Simulation summary

## clean Ge(001)-2×1, strained by −3.0% in its plane, reaction GeH4(g) → GeH3* + H* (dissociative adsorption) at the two atoms of one dimer (bare Ge and bare Ge), 2.41 nm² cell
transition-state theory on RPBE//r²SCAN+rVV10 results
remark: r2SCAN+rVV10 missed its lab check on barriers
base-10 logarithm of the per-site rate (s⁻¹, per free site) of barrier crossing from the gas at 1 Torr and 300 °C: -4.5
base-10 logarithm of the per-site rate (s⁻¹, per free site) of barrier crossing from the gas at 1 Torr and 400 °C: -3.3
base-10 logarithm of the per-site rate (s⁻¹, per free site) of barrier crossing from the gas at 1 Torr and 500 °C: -2.4

## hydroxylated m-HfO2(-111) (2.3 terminal OH nm⁻², 2.3 bridging OH nm⁻²), reaction O-HfBr3* + H2O → O-HfBr2(OH)* + HBr (co-reactant's ligand exchange; following O-H* + HfBr4 → O-HfBr3* + HBr; the grafted Hf is bonded to two O and one OH of the surface), 1.31 nm² cell
transition-state theory on RPBE//r²SCAN+rVV10 results
remark: r2SCAN+rVV10 missed its lab check on barriers; a higher saddle may lie on the way; a lower path may exist; other bonds change too; the barrier may be largely the molecule's release from another site; the products lie above the transition state
base-10 logarithm of the per-site rate (s⁻¹, per free site) of barrier crossing from the gas at 1 Torr and 400 °C: -2.6
log10 k_ads→TS (k in s⁻¹) at 100 °C: -7.7
log10 k_ads→TS (k in s⁻¹) at 200 °C: -3.2
log10 k_ads→TS (k in s⁻¹) at 300 °C: -0.3
log10 k_ads→TS (k in s⁻¹) at 400 °C: 1.7

## Si(100)(2×1)-F, one F atop each dimer atom, etch step (*Si)2(*SiF)Si• + COF2(g) → (*Si)2(*SiF)SiF + COF(g) (the dangling bond taking F from COF2), 1.18 nm² cell
transition-state theory on RPBE//r²SCAN+rVV10 results
remark: r2SCAN+rVV10 missed its lab check on barriers; semilocal DFT tends to lower or remove radicals' barriers
log10 of the rate per empty site in s⁻¹ for gas-phase reactant at 1 Torr crossing the barrier at 25 °C: -19.2
log10 of the rate per empty site in s⁻¹ for gas-phase reactant at 1 Torr crossing the barrier at 250 °C: -9.9
log10 of the rate per empty site in s⁻¹ for gas-phase reactant at 1 Torr crossing the barrier at 600 °C: -4.7

## SiO2(101) surface in the α-cristobalite phase with a silanol number of 4.9 OH/nm² (single silanols), etch step (*O)3SiCl + H2O(g) → (*O)2SiCl(OH) + *OH (H2O breaking the Si-O back bond), 1.63 nm² cell
transition-state theory on HSE06-D3(BJ)//r²SCAN+rVV10 results
remark: r2SCAN+rVV10 missed its lab check on barriers; a higher saddle may lie on the way
log10 reaction rate (s⁻¹ per free site, from gas, 1 Torr, 25 °C): -17.1
log10 reaction rate (s⁻¹ per free site, from gas, 1 Torr, 250 °C): -8.9
log10 reaction rate (s⁻¹ per free site, from gas, 1 Torr, 600 °C): -4.5
log10 of the elementary-step rate constant in s⁻¹ from the adsorbed state at T = 25 °C: -16.3
log10 of the elementary-step rate constant in s⁻¹ from the adsorbed state at T = 250 °C: -4.2
log10 of the elementary-step rate constant in s⁻¹ from the adsorbed state at T = 600 °C: 2.3

## Si0.5Ge0.5(100)-(2×1):H (one H per dimer atom), etch step (*Ge)(*GeH)(*Si)SiH + H2O(g) → (*GeH)(*Si)SiH(OH) + *GeH (H2O breaking the Si-Ge back bond), at the Si that starts bonded to H at 1.49, Si at 2.36, Ge at 2.40 and Ge at 2.45 Å, whose 2.40 Å bond breaks, 1.22 nm² cell
transition-state theory on RPBE//r²SCAN+rVV10 results
remark: r2SCAN+rVV10 missed its lab check on barriers; one random arrangement of the alloy
log10 reaction rate (s⁻¹ per free site, from gas, 1 Torr, 25 °C): -23.5
log10 reaction rate (s⁻¹ per free site, from gas, 1 Torr, 250 °C): -12.5
log10 reaction rate (s⁻¹ per free site, from gas, 1 Torr, 600 °C): -6.5

## amorphous Si3N4 with 4.3 F and 4.3 NH per nm², etch step (*N)SiF3 + H(g) → *NH + SiF3(g) (H• breaking the last Si-N back bond, from the N side; once the site has reacted with 2 HF), at a site with one Si that starts bonded to F at 1.57, F at 1.58, F at 1.58 and N at 1.67 Å, whose 1.67 Å bond breaks, 1.16 nm² cell
transition-state theory on r²SCAN+rVV10 results
remark: this method missed its lab check on barriers; a lower path may exist; its edge-sharing tetrahedra may be unusually reactive; one patch of a glass that a learned potential made; one site of one small amorphous model; semilocal DFT tends to lower or remove radicals' barriers; the surface is metastable, as it has a lower form
log10 reaction rate (s⁻¹ per free site, from gas, 1 Torr, 25 °C): -14.8
log10 reaction rate (s⁻¹ per free site, from gas, 1 Torr, 250 °C): -6.3
log10 reaction rate (s⁻¹ per free site, from gas, 1 Torr, 600 °C): -1.7

## bare Si(001)-2×1 surface with one Ga atom occupying the closest equivalent top-layer position that has no bond to the site, reaction Si2H6(g) → Si2H5* + H* (dissociative adsorption) at the two atoms of one dimer (bare Si and bare Si), 2.36 nm² cell
transition-state theory on rev-vdW-DF2//r²SCAN+rVV10 results
remark: r2SCAN+rVV10 missed its lab check on barriers
base-10 logarithm of the per-site rate (s⁻¹, per free site) of barrier crossing from the gas at 1 Torr and 400 °C: 2.9
base-10 logarithm of the per-site rate (s⁻¹, per free site) of barrier crossing from the gas at 1 Torr and 600 °C: 2.5
base-10 logarithm of the per-site rate (s⁻¹, per free site) of barrier crossing from the gas at 1 Torr and 800 °C: 2.3
base-10 logarithm of the per-site rate (s⁻¹, per free site) of barrier crossing from the gas at 1 Torr and 1000 °C: 2.2
log10 k_ads→TS (k in s⁻¹) at 400 °C: 9.7
log10 k_ads→TS (k in s⁻¹) at 600 °C: 10.1

## otherwise H-covered 4H-SiC(0001), reaction SiH2(g) + CH3* → CH2(SiH3)* (insertion in a surface bond) at a surface Si atom, a neighbouring Si bears H, 0.98 nm² cell
transition-state theory on HSE06-D3(BJ)//r²SCAN+rVV10 results
remark: not checked against measurements; a structure isn't fully relaxed
base-10 logarithm of the per-site rate (s⁻¹, per free site) of barrier crossing from the gas at 1 Torr and 1100 °C: 0.9
base-10 logarithm of the per-site rate (s⁻¹, per free site) of barrier crossing from the gas at 1 Torr and 1350 °C: 1.2
base-10 logarithm of the per-site rate (s⁻¹, per free site) of barrier crossing from the gas at 1 Torr and 1600 °C: 1.5